Calculated properties

PET-OMAD-S (machine-learned potential) run on TaSrP2Cl in Ima2, No. 46 finished: atomic volume = 23 A^3/atom
PBE run on cadmium zinc telluride (CdZnTe2) in P-4m2, No. 115 finished: incompressibility = 40 GPa